| Formula | Space group | System | Theory | Result |
|---|---|---|---|---|
| NbW2Mo3 | Cmmm | neutral molybdenum-on-tungsten antisite (MoW), 36 atoms per supercell | r2SCAN meta-GGA | near-Fermi-level density of states (DOS, window half-width ≈ 0.4 eV) 0.453 states/eV per atom |
| Pt2Si | P31m | Cr substituting for Si (site 1 of 2), 1 in 9 | HSE06 hybrid DFT | near-Fermi-level density of states (DOS, window half-width ≈ 0.4 eV) 0.209 states/eV per atom; near-EF spin polarization 9.82 %; net spin magnetic moment per cell 3.198 μ_B; max. atomic spin moment ms 3.115 μ_B |
| Y2Cu3GaGe4 | P-4m2 | - | DFT (PBEsol) | near-Fermi-level density of states (DOS, window half-width ≈ 0.4 eV) 0.224 states/eV per atom |
| Cs2HgF5 | P4/mmm | neutral F vacancy (5-fold site), 32-atom cell | DFT (PBEsol) | near-Fermi-level density of states (DOS, window half-width ≈ 0.4 eV) 0.398 states/eV per atom |
| Heusler FeCo2Ge | Fm-3m | - | rev-vdW-DF2 | near-Fermi-level density of states (DOS, window half-width ≈ 0.4 eV) 1.188 states/eV per atom; max. atomic spin moment ms 2.775 μ_B |
| La2Ag2Al3 | C2/m | silicon incorporated on the aluminum sublattice (SiAl) (5-fold site), substitution level 1/12 | HSE06 hybrid DFT | near-Fermi-level density of states (DOS, window half-width ≈ 0.4 eV) 0.479 states/eV per atom |
| CrMn3S6 | R-3 | neutral fluorine interstitial (F_i), 30 atoms per supercell | HSE06 hybrid DFT | near-Fermi-level density of states (DOS, window half-width ≈ 0.4 eV) 0.245 states/eV per atom; near-EF spin polarization 93.83 %; net spin magnetic moment per cell 26 μ_B; max. atomic spin moment ms 3.878 μ_B |
| ScSe (scandium monoselenide) | P-6m2 | sulfur incorporated on the selenium sublattice (SSe), substitution level 1/18 | r2SCAN meta-GGA | near-Fermi-level density of states (DOS, window half-width ≈ 0.4 eV) 1.004 states/eV per atom |
| FeCoSn4 | I422 | neutral tin-on-iron antisite (SnFe), 24 atoms per supercell | DFT (PBEsol) | near-Fermi-level density of states (DOS, window half-width ≈ 0.4 eV) 0.604 states/eV per atom; near-EF spin polarization -3.88 %; max. atomic spin moment ms 0.277 μ_B |
| TaIrCo4 | F-43m | rhodium incorporated on the cobalt sublattice (RhCo), substitution level 1/16 | r2SCAN meta-GGA | near-Fermi-level density of states (DOS, window half-width ≈ 0.4 eV) 0.977 states/eV per atom; near-EF spin polarization -56.37 %; net spin magnetic moment per cell 27.78 μ_B; max. atomic spin moment ms 1.906 μ_B |
| Y4PSe2S | P2/m | bromine incorporated on the sulfur sublattice (BrS), substitution level 1/4 | r2SCAN meta-GGA | near-Fermi-level density of states (DOS, window half-width ≈ 0.4 eV) 0.382 states/eV per atom |
| SrMgCu2Si2 | P-3m1 | neutral copper-on-magnesium antisite (CuMg), 24 atoms per supercell | r2SCAN+SOC | near-Fermi-level density of states (DOS, window half-width ≈ 0.4 eV) 0.392 states/eV per atom |